DFT results

DFT-r2SCAN run on AlRe2Y2 (No. 64) finished: theoretical density = 8.95 g cm⁻³, cohesive energy of the solid = 5.53 eV per atom, DOS at E_F = 0.465 per eV per atom
r²SCAN+rVV10 run on NbO6Tc (No. 146) finished: theoretical density = 4.65 g cm⁻³, E_compound − E_competing phases = 89 meV per atom, cohesive energy of the solid = 5.79 eV per atom
r²SCAN+rVV10 run on PtRa2 (No. 225) finished: theoretical density = 8.93 g cm⁻³, E_compound − E_competing phases = 59 meV per atom, cohesive energy of the solid = 3.69 eV per atom, DOS at E_F = 0.49 per eV per atom
DFT-r2SCAN run on AcCa2Ge2Pt (No. 62) finished: theoretical density = 6.67 g cm⁻³, cohesive energy of the solid = 4.38 eV per atom, DOS at E_F = 0.383 per eV per atom
r²SCAN+rVV10 run on BiLaPd (No. 194) finished: theoretical density = 9.56 g cm⁻³, cohesive energy of the solid = 4.77 eV per atom, DOS at E_F = 0.12 per eV per atom
r²SCAN+rVV10 run on BrCl2Cr2I (No. 6) finished: theoretical density = 3.96 g cm⁻³, E_compound − E_competing phases = 29 meV per atom, cohesive energy of the solid = 3.27 eV per atom
DFT-r2SCAN run on CMoWZn2 (No. 156) finished: theoretical density = 10.54 g cm⁻³, cohesive energy of the solid = 4.78 eV per atom, DOS at E_F = 0.376 per eV per atom
DFT-r2SCAN run on As2Na2Th (No. 194) finished: theoretical density = 5.39 g cm⁻³, E_compound − E_competing phases = 120 meV per atom, cohesive energy of the solid = 3.70 eV per atom